Calculated properties

alpha-cristobalite SiO2 in P41212, (001) surface, 6.9 Å film by DFT (LDA) → mean nearest-neighbour distance 1.579 Å, slab thickness between the outermost nuclei 5.644 Å, min. internuclear distance 1.520 Å
C54 titanium disilicide, (001) surface plane, film 10.6 angstroms in thickness by DFT-PBEsol → mean nearest-neighbour distance 2.513 Å, slab thickness between the outermost nuclei 8.526 Å, min. internuclear distance 2.490 Å
FeTaP in Pnma, (001) surface plane, film 6.9 angstroms in thickness by DFT-PBEsol (remark: doubtful) → mean nearest-neighbour distance 2.336 Å, slab thickness between the outermost nuclei 5.622 Å, min. internuclear distance 2.224 Å
WTi<sub>2</sub>Si<sub>6</sub> in C222, (001) surface plane, film 6.5 angstroms in thickness by DFT-PBEsol → mean nearest-neighbour distance 2.561 Å, slab thickness between the outermost nuclei 4.363 Å, min. internuclear distance 2.557 Å
W2Si3Ge in Amm2, (010) surface, 4.6 Å film by DFT (r2SCAN) → mean nearest-neighbour distance 2.536 Å, slab thickness between the outermost nuclei 3.081 Å, min. internuclear distance 2.482 Å
FePd<sub>3</sub> in Pmmn, (100) surface plane, film 6.7 angstroms in thickness by DFT-PBE → mean nearest-neighbour distance 2.677 Å, slab thickness between the outermost nuclei 4.527 Å, min. internuclear distance 2.604 Å
hexagonal palladium silicide, (10-10) surface plane, film 16.8 angstroms in thickness by DFT-PBEsol → mean nearest-neighbour distance 2.427 Å, slab thickness between the outermost nuclei 15.23 Å, min. internuclear distance 2.352 Å
MgSnN2 in P3m1, (11-20) surface, 3.4 Å film by DFT-PBEsol → mean nearest-neighbour distance 1.959 Å, slab thickness between the outermost nuclei 1.834 Å, min. internuclear distance 1.943 Å
strontia, (001)-oriented film, about 13 Å thick, with cobalt in place of the outermost strontium by DFT-PBEsol → mean nearest-neighbour distance 2.208 Å, vertical height h between the lowest and highest atoms 9.734 Å, distance from a substituted site to the nearest host atom in the film 1.970 Å
LiNa<sub>2</sub>F<sub>3</sub> in P-3m1, (10-10) surface plane, film 8.2 angstroms in thickness by DFT-PBE → mean nearest-neighbour distance 2.039 Å, slab thickness between the outermost nuclei 7.397 Å, min. internuclear distance 1.820 Å
Al<sub>2</sub>W in Cmmm, (100) surface plane, film 3.7 angstroms in thickness by DFT (LDA) → mean nearest-neighbour distance 2.596 Å, slab thickness between the outermost nuclei 2.422 Å, min. internuclear distance 2.455 Å
Mg<sub>4</sub>SiGe in R-3m, (11-20) surface plane, film 6.7 angstroms in thickness by DFT-PBEsol → mean nearest-neighbour distance 2.713 Å, slab thickness between the outermost nuclei 4.765 Å, min. internuclear distance 2.677 Å
ZrCaSi<sub>2</sub>, (010)-oriented film, ca. 8 Å thick, in the ordered crystal's own setting, outermost Ca sites occupied by Ba by DFT-PBE → mean nearest-neighbour distance 2.669 Å, vertical height h between the lowest and highest atoms 7.667 Å, distance from a substituted site to the nearest host atom in the film 3.228 Å
Ir<sub>2</sub>RuSi<sub>6</sub> in I4/mmm, (100) surface plane, film 7.9 angstroms in thickness by DFT-PBEsol → mean nearest-neighbour distance 2.398 Å, slab thickness between the outermost nuclei 6.300 Å, min. internuclear distance 2.369 Å
Pt<sub>4</sub>Pd<sub>2</sub>Ge<sub>3</sub> in Amm2, (010) surface plane, film 17.4 angstroms in thickness by DFT (LDA) → mean nearest-neighbour distance 2.465 Å, slab thickness between the outermost nuclei 15.58 Å, min. internuclear distance 2.361 Å
cubic zirconium mononitride, (110) surface plane, film 8.1 angstroms in thickness by DFT-PBE → mean nearest-neighbour distance 2.192 Å, slab thickness between the outermost nuclei 6.313 Å, min. internuclear distance 2.164 Å
Sn<sub>3</sub>CGe<sub>2</sub> in P3m1, (11-20) surface plane, film 4.1 angstroms in thickness by DFT-PBEsol → mean nearest-neighbour distance 2.354 Å, slab thickness between the outermost nuclei 3.192 Å, min. internuclear distance 2.075 Å
SnAuLi, (10-10)-oriented film, about 8 Å thick, with antimony in place of the outermost tin by DFT-PBE → mean nearest-neighbour distance 2.767 Å, vertical height h between the lowest and highest atoms 6.790 Å, distance from a substituted site to the nearest host atom in the film 2.734 Å
Ti2Mo2CN3 in Imm2, (100) surface, 4.3 Å film by DFT-PBEsol → mean nearest-neighbour distance 2.044 Å, slab thickness between the outermost nuclei 2.807 Å, min. internuclear distance 1.974 Å
SnCuAg<sub>2</sub> in Pmmn, (100) surface plane, film 7.1 angstroms in thickness by DFT-PBE → mean nearest-neighbour distance 2.859 Å, slab thickness between the outermost nuclei 5.036 Å, min. internuclear distance 2.796 Å
gallium antimonide, (110)-oriented film, about 9 Å thick, with arsenic in place of the outermost antimony by DFT-PBE → mean nearest-neighbour distance 2.563 Å, vertical height h between the lowest and highest atoms 6.668 Å, distance from a substituted site to the nearest host atom in the film 2.503 Å
AlAgCo<sub>4</sub>Ti<sub>2</sub> in Cmmm, (100) surface plane, film 15.1 angstroms in thickness by DFT-PBEsol → mean nearest-neighbour distance 2.449 Å, slab thickness between the outermost nuclei 14.31 Å, min. internuclear distance 2.344 Å
manganese arsenide in Pnma, (100) surface plane, film 5.4 angstroms in thickness by DFT-PBEsol → mean nearest-neighbour distance 2.417 Å, slab thickness between the outermost nuclei 5.068 Å, min. internuclear distance 2.409 Å
hcp elemental silver, (0001) surface plane, film 7.2 angstroms in thickness by DFT-PBE → mean nearest-neighbour distance 2.918 Å, slab thickness between the outermost nuclei 4.748 Å, min. internuclear distance 2.918 Å